DFT results

AsGa4P3 in P-43m, no. 215 | HSE | calculated band gap: 1.9 eV [measured: GaP0.75As0.25 (alloy, F-43m): band gap 2.12 eV (300 K, indirect, single-crystal epitaxial film, optical measurement)]
As2Ni5O12 in C2/m, no. 12 | r²SCAN | calculated band gap: 0.0 eV
BeCdGe2P4 in I-4 | r²SCANh | calculated band gap: 1.8 eV
Mo2GaC MAX phase in P63/mmc | HSE | calculated band gap: 0.0 eV [measured: band gap 0 eV (MAX phase, a metal, no gap)]
magnesium pyrovanadate (Mg2V2O7) in C2/c, no. 15 | HSE | calculated band gap: 4.7 eV
Lu3Ir in Pnma | r²SCAN+rVV10 | calculated band gap: 0.0 eV
Mg4TcIn8Sn3As16 in I-4m2 | HSE | calculated band gap: 0.8 eV
AlCNSi in Pmn21, no. 31 | HSE06+D3 | calculated band gap: 4.1 eV